DFT results

Ta8Os3B6 (Cmmm, no. 65) by PBE -> crystal density 16.03 g/cm³, energy above the convex hull of competing phases 27 meV atom⁻¹, cohesive energy (E_coh) 8.14 eV/atom, density of states at the Fermi level 0.51 per eV per atom
ErAuGe (P6_3mc, no. 186) by PBE -> crystal density 11.64 g/cm³, energy above the convex hull of competing phases -75 meV atom⁻¹, density of states at the Fermi level 0.14 per eV per atom
anhydrous magnesium chloride (P-3m1, no. 164) by PBE -> crystal density 1.99 g/cm³, cohesive energy (E_coh) 3.36 eV/atom; vs experimental value: MgCl2 (R-3m): cohesive energy = 1032.4 kJ/mol (enthalpy of atomisation at 298 K); MgCl2 (chloromagnesite, R-3m): density = 2.333 g/cm³ (298 K, X-ray diffraction)
CaFeO2Cl (P2_1/m, no. 11) by r2SCAN+U -> crystal density 3.64 g/cm³, energy above the convex hull of competing phases 48 meV atom⁻¹